Simulation summary

r²SCAN gives B on Si's site next to C on Si's site in alpha-quartz SiO2 [P3221] (charge 0, C1 symmetry, atom: the defect's B, with 3 O as neighbours) an on-site force constant along the stiffest axis (all other atoms fixed) of 52.9 eV/Å², a second-largest eigenvalue of the single-atom Hessian (all other atoms frozen) of 49.5 eV/Å² and an on-site force constant along the softest direction (all other atoms fixed) of 13.4 eV/Å².
PBEsol (partly with r2SCAN force constants) + T-matrix and Boltzmann transport predicts that a B atom occupying a Ga lattice site in alpha-gallia [R3̄c] (neutral, B relaxed off the site, 1e20 defects/cm³) (remark: the same calculation in r2SCAN missed its lab check; the change in the bonds probably reaches beyond the atoms calculated) has a 300 K lattice thermal conductivity k⊥c of 12.8 W/(m K) and a κL ∥ c at 300 K of 13.1 W/(m K).
r²SCAN gives C on Al's site next to Ca on Al's site in α-Al2O3 [R-3c] (charge 0, C1 symmetry, local vibrational mode: the 2nd highest of 3) (remark: its lab check passed, but had no case like this) a change in harmonic wavenumber when the defect's carbon-12 atom is replaced by carbon-13 of -37.4 1/cm and a harmonic isotopic shift on replacing ¹⁶O with ¹⁸O at a site 1.29 Å from the defect's C of -11.5 1/cm.
ωB97M-V/C-PCM//B3LYP-D4 gives In–N bond cleavage in In(OH)₂(H₂O)-NHIn(OH)₂(H₂O) (a cluster model of InN) by HF₂⁻ in aqueous solution (3 further explicit waters, etchant at 1 mol/L, a path on which the metal first binds the new group) (remark: this method missed its lab check; includes the metal's uptake of water; the metal may hold too few waters; forms with a further bridge, which can be much lower, were left out) a ΔG(separated reactants → reactant complex) at 25 °C of -49.9 kJ/mol, an activation free energy from the separated reactants to the first transition state (In–F bond formation) at 25 °C of -38.9 kJ/mol, a Gibbs free energy at 25 °C of intermediate Int1 (after the metal binds a new ligand other than water, before bond cleavage) referenced to the infinitely separated reactants of -72.2 kJ/mol, a Gibbs free energy of TS2 (In–F bond formation) relative to the separated reactants at 25 °C of -20.0 kJ/mol, a G(INT2) − G(separated reactants) at 25 °C (bond intact, new non-aqua ligand on the metal) of -91.3 kJ/mol and a free energy at 25 °C of the third activated complex (cleavage of the In-N bond) with the separated reactants taken as zero of -13.6 kJ/mol.